DFT results

## tausonite (SrTiO₃), palladium-for-strontium substitution (PdSr)
DFT (r2SCAN) results
dNN(Pd–O) at q = +2: 1.91 Å
displacement of Pd from the lattice site in charge state +2: 1.00 Å
dNN(Pd–O) at q = +1: 2.07 Å
displacement of Pd from the lattice site in charge state +1: 0.93 Å
dNN(Pd–O) at q = 0: 2.03 Å
displacement of Pd from the lattice site in charge state 0: 1.43 Å

## amorphous In-Ga-Zn oxide (In:Ga:Zn = 1:3:6), O atom (bonded to 1 In, 1 Ga and 2 Zn; 3.52 Å from the defect) (the lower in shift of 2 such) at interstitial H (charge +1; as a hydroxyl; nearest metals Ga at 2.4 Å, Ga at 2.5 Å, Zn at 2.8 Å, In at 3.4 Å and Zn at 3.5 Å)
DFT (r2SCAN) results
remark: not checked against measurements; a learned potential made the glass; without the cell's charged background, about 0.2 eV higher per unit of positive charge; with the core hole its sign may differ
initial-state O 1s core-level binding energy shift relative to the O average in the defect-free film: -0.15 eV
initial-state O 1s core-level binding energy shift relative to the same atom in the defect-free structure: 0.05 eV

## alpha-cristobalite SiO₂ (101) surface carrying 4.9 × 10¹⁴ single silanols/cm², band of the O-H stretch of weakly hydrogen-bonded OH bonded to Si (one mode per cell) at the reacting site before the step O-HfCl3* + H → O-HfCl2* + HCl (earlier: HfCl4 binds at O-H and loses Cl as HCl), 1.6 nm² cell
r²SCAN+rVV10 results
remark: such values missed their lab check in r2SCAN+rVV10
harmonic vibrational frequency: 3776 1/cm
harmonic band position after H → D exchange: 2750 1/cm

## bare W(110), reaction Ti(NMe2)3* → Ti(NMe2)2* + NMe2* (further dissociation; following Ti(NMe2)4 → Ti(NMe2)3* + NMe2*; the grafted Ti is bonded to four W of the surface), 1.13 nm² cell
RPBE//r²SCAN+rVV10 results
remark: not checked against measurements
energy change of the reaction: -0.11 eV

## clean InSb(110), neutral Sn atom on In's site, 1.80 nm² cell
RPBE//r²SCAN+rVV10 results
remark: r2SCAN+rVV10 missed its lab check
ΔE_seg(L6→L1, the top layer), negative for favourable segregation: -0.31 eV
segregation energy from the sixth atomic layer to the second atomic layer, negative if favourable: 0.00 eV
E(layer 3) − E(layer 6): -0.07 eV
layer-6-to-layer-4 segregation energy, negative values favour segregation: -0.01 eV

## vacuum-separated Hf₀.₅Zr₀.₅O₂ (-111) slab containing 6 cation layers and constructed from the monoclinic structure (space group P21/c), Hf and Zr in alternate planes, bare, doped with 1 Mg for Hf and 1 O vacancy per 44 Å² cell, dopants in the second cation layer
r²SCAN+rVV10 results
remark: not checked against measurements; includes a move of the O vacancy to the surface
mean Mg ECoN: 6.1
mean Mg bond distance: 2.169 Å
average q_Bader(Mg): 1.72 e
smallest separation between magnesium and a vacant oxygen site: 4.67 Å
mean Δ(bond vector) far from dopants: 0.05 Å

## β-Si₃N₄(0001) surface with 6.0 F and 6.0 NH per nm², C atom (in C2H6N; bonded to 3 H and N; one of 2 alike) of reacted Zr(NMe2)4 (split into C6H18FN3Zr (with F from the slab, with no bond to the surface) and C2H6N (on Si)), coverage 0.67 per nm²
HSE06 ΔSCF on r²SCAN+rVV10 geometries results
remark: its lab check passed, but had no case like this; other products may be lower
C 1s BE (vs. E_vac of the adsorbate-free surface, one-point calibration to experiment): 290.84 eV

## reaction Ir(EtCp)(cod)* → Ir(cyclo[C(CHCH3)CHCHCHCH])(cod)* + H* on Ir(211) precovered with 5.5 H per nm², 1.82 nm² cell, cod: 1,5-cyclooctadiene
harmonic transition-state theory on optB88-vdW//rev-vdW-DF2 results
remark: the same calculation in rev-vdW-DF2 missed its lab check on clean surfaces' barriers; an adsorbate's ring lies on the surface, and has nearly left its metal; may be too fast, as any rise to the separated fragments isn't counted
base-10 logarithm of the forward reaction rate constant in s⁻¹ at 200 °C: 6.0
base-10 logarithm of the forward reaction rate constant in s⁻¹ at 300 °C: 7.2
base-10 logarithm of the forward reaction rate constant in s⁻¹ at 400 °C: 8.0

## amorphous Ga-Zn oxide (Ga:Zn = 2:1), Ga atom (with a share of the trapped electrons; neighbours O at 1.84, 1.86 and 2.03 Å; nearest metal Ga at 2.37 Å; 1.58 Å from the defect) at an O vacancy (charge 0; the missing O was bonded to 3 Ga; nearest metals Ga at 1.6 Å, Ga at 1.7 Å, Zn at 3.4 Å, Zn at 3.4 Å and Ga at 3.5 Å)
DFT (r2SCAN) results
remark: such values missed their lab check; a learned potential made the glass; includes a lasting rearrangement of the glass
⁷¹Ga C_Q: 31.1 MHz
EFG asymmetry parameter η: 0.78

## single W adatom on Mo(110) with Pb in a quarter of its top layer
transition-state theory on PBEsol with r²SCAN+rVV10's prefactor results
remark: not checked against measurements; the adatom is metastable, as it's lower once it enters or rearranges the surface; the added element's arrangement is assumed
rate constant k_hop(25 °C) per path, easiest direction: 1.6e-20 s⁻¹
rate constant k_hop(100 °C) per path, easiest direction: 4.9e-14 s⁻¹
rate constant k_hop(250 °C) per path, easiest direction: 1.2e-06 s⁻¹
rate constant k_hop(400 °C) per path, easiest direction: 0.015 s⁻¹

## SMoSe/SeMoS bilayer of Janus MoSSe in the AbA BcB configuration, under a vertical pressure of 2 GPa, sites lettered from the bottom, anions in capitals
HSE06 on r²SCAN+rVV10 geometries results
remark: not checked against measurements
valence band edge Ev at the zone centre relative to the vacuum above the top surface: -6.210 eV
share of the VBM partial charge density in layer 1 from the bottom: 45 %
share of the VBM partial charge density in layer 2 from the bottom: 55 %
conduction band minimum at K relative to the top vacuum level: -4.489 eV
fraction of the CBM state localized on layer 1 from the bottom: 100 %
fraction of the CBM state localized on layer 2 from the bottom: 0.00 %

## Cl-Si(100) surface (2×1, 1 Cl on each dimer atom), etch step (*Si)2(*SiCl)SiCl + ClF(g) → (*Si)2SiClF + *SiCl2 (ClF breaking the Si-Si dimer bond), 1.18 nm² cell
transition-state theory on RPBE//r²SCAN+rVV10 results
remark: r2SCAN+rVV10 missed its lab check on barriers; a lower path may exist; for an etchant aimed at that atom, though a free one may go elsewhere
log₁₀ of the barrier-crossing rate (s⁻¹ per free site) from the gas phase at 25 °C and 1 Torr: -16.6
log₁₀ of the barrier-crossing rate (s⁻¹ per free site) from the gas phase at 250 °C and 1 Torr: -8.4
log₁₀ of the barrier-crossing rate (s⁻¹ per free site) from the gas phase at 600 °C and 1 Torr: -3.9

## amorphous Ga2O3, O atom (bonded to 3 Ga; 3.00 Å from the defect) at an O vacancy (charge 0; the missing O was bonded to 3 Ga; nearest metals Ga at 1.4 Å, Ga at 1.7 Å, Ga at 2.3 Å, Ga at 3.3 Å and Ga at 3.4 Å)
DFT (r2SCAN) results
remark: not checked against measurements; a learned potential made the glass; includes a lasting rearrangement of the glass; with the core hole its sign may differ
initial-state O 1s core-level binding energy shift relative to the O average in the defect-free film: -0.33 eV
initial-state O 1s core-level binding energy shift relative to the same atom in the defect-free structure: -0.70 eV

## CCHCHCCHC* → CCHCHC* + CHC* on Al/Ru-terminated RuAl(110)
harmonic transition-state theory on rev-vdW-DF2 results
remark: this method missed its lab check on barriers
base-10 logarithm of the forward reaction rate constant in s⁻¹ at 200 °C: 1.8
base-10 logarithm of the forward reaction rate constant in s⁻¹ at 300 °C: 3.9
base-10 logarithm of the forward reaction rate constant in s⁻¹ at 400 °C: 5.4
log10 of the reverse rate constant in s⁻¹ at 300 °C, per site at unit coverages: 2.6

## a bilayer of SnSSe (S-Sn-Se from the bottom) on SnSe2 in AbC AbC stacking, sites lettered from the bottom, anions in capitals, strained to a common lattice
rev-vdW-DF2 results
remark: not checked against measurements
electrostatic potential jump from the vacuum below to the vacuum above: 163.8 mV
rigid-layer shear (C) mode frequency: 20.4 1/cm
ω_LBM (rigid layers): 27.7 1/cm

## hexagonal Ru (P6₃/mmc, No. 194), one sulfur atom captured by a single vacancy, S next to 9 Ru
r²SCAN+rVV10 on rescaled r²SCAN geometries results
remark: not checked against measurements; the small cell strains the interstitial, raising its energy
Eb of interstitial S to the vacancy (no ZPE, Eb > 0 for attraction): 5.15 eV
trapping energy of interstitial sulfur at the vacancy (positive if trapping is favourable, including r2SCAN zero-point energy): 5.20 eV

## La₂Si₂O₇ in non-crystalline form, reaction La-O + CH3OH → La-OCH3 + H-O of one molecule with one La-O bond, at one 2.36 Å bond picked for a low transition state, with the attacked La bonded to 6 O, and the leaving O to 1 Si and 2 La at angles of 101° and 165° to the bond
rev-vdW-DF2 on r²SCAN+rVV10 geometries results
remark: not checked against measurements; a learned potential made the glass; other bonds change too; the search is unsure in glasses with a metal
relative energy ΔE of the reactant complex (free gas + empty glass = 0): -0.82 eV

## In-Ga-Zn oxide (amorphous, 1:1:4 metal atomic ratio), Zn atom (bonded to 4 O; 3.17 Å from the defect) at an O vacancy with one H 2.9 Å away (charge -1; as H on metal; the missing O was bonded to 4 Zn; the metals nearest to the vacant site are Zn at 1.1 Å, Zn at 1.6 Å, Zn at 2.2 Å, Zn at 3.2 Å and Zn at 3.3 Å)
LAK on r²SCAN geometries results
remark: such values missed their lab check; a learned potential made the glass; metals trap two of the electrons, and in HSE06 such forms are almost never as stable as charge +1; includes a lasting rearrangement of the glass
⁶⁷Zn quadrupole coupling constant (C_Q): 36.2 MHz

## gas-phase ligand exchange Nb((CH3)3CN)(N(CH3)2)3 + Si2H6 → NbH((CH3)3CN)(N(CH3)2)2 + CH3N(CH3)SiH2SiH3
ωB97X-D3(BJ) results
r(Nb–N) of the reacting bond in the first reactant: 2.00 Å
Nb–N Mayer bond order in the first reactant (reacting bond): 0.85
Nb Hirshfeld charge (first reactant): 0.78 e
r(Si-H) for the reacting bond of reactant 2: 1.49 Å
MBO of the reacting Si–H bond in reactant 2: 0.95
reaction-site Si charge in the second reactant from Hirshfeld population analysis: 0.2 e

## single manganese adatom at an A-type step, with its square microfacet, on Hf(0001)
transition-state theory on PBEsol results
remark: the same calculation in r2SCAN+rVV10 missed its lab check on barriers; functionals disagree on its spin; only a scale, as the barrier is under 3 kT
terrace hopping rate per path at 25 °C: 8e+10 s⁻¹
terrace hopping rate per path at 100 °C: 1.5e+11 s⁻¹
terrace hopping rate per path at 250 °C: 2.9e+11 s⁻¹
terrace hopping rate per path at 400 °C: 4.2e+11 s⁻¹

## an O vacancy near the interface of orthorhombic Hf0.5Zr0.5O2(100) on amorphous Al2O3, 2.8 Å into the orthorhombic Hf0.5Zr0.5O2 from interface 2, at a site bonded to 2 Hf + 2 Zr, Fermi level at the VBM of orthorhombic Hf0.5Zr0.5O2, against O2 molecules
DFT (r2SCAN) results
remark: one site in one model; not checked against measurements
E_form(q = +2): 0.09 eV
E_form(q = +1): 3.11 eV
E_form(q = 0): 6.28 eV
E_form(q = -1): 10.59 eV
E_form(q = -2): 15.21 eV

## rearranged form of bare C54-TiSi₂(001), after adsorbing 11.5 O per nm², 1.57 nm² cell
r²SCAN+rVV10 results
remark: a rebuilt layer, which a real surface needn't reach; from a provisional projection; r2SCAN+rVV10's magnetism here may be an artefact
mean O-Ti ICOHP (added O bonded to 1 Si and 2 Ti, with at least one of those over 0.6 Å above it): -3.18 eV
mean O-Ti bond order ICOBI (added O bonded to 1 Si and 2 Ti, with at least one of those over 0.6 Å above it): 0.44
mean O-Si ICOHP (added O bonded to 1 Si and 2 Ti, with at least one of those over 0.6 Å above it): -8.66 eV
mean O-Si bond order ICOBI (added O bonded to 1 Si and 2 Ti, with at least one of those over 0.6 Å above it): 0.74

## all-amorphous SiO₂-on-InGaZnO₄ stack, O atom (bonded to 1 H at 0.96 Å and 2 In at 2.10 to 2.19 Å; bonded to the added H; 4.0 Å into the amorphous InGaZnO4 from the interface) at an O vacancy with added 2 H (charge +4; 6.0 Å into the amorphous InGaZnO4 from the interface) in a stack
HSE06 ΔSCF results
remark: atoms' shifts narrowly missed their lab check; one small model of the interface; includes a wider rearrangement of the stack; an unsure alignment; the passivant doesn't stay bonded at the defect
O 1s binding energy shift relative to the average inside the defect-free amorphous InGaZnO₄: 2.11 eV

## bixbyite In2O3 (Ia-3), Te on O's site, charge +1, spin 1/2, about C1 symmetry, nucleus: In with 6 O at 2.16 to 2.21 Å, 5.2 Å from the atom with the most spin
DD-PBE0 on HSE06 geometries results
remark: this charge is never the stable one; the isotropic part lacks core polarization
indium-115 isotropic HFC constant: 46.5 MHz
anisotropic ¹¹⁵In hyperfine interaction constant b (A∥ = a + 2b): 1.53 MHz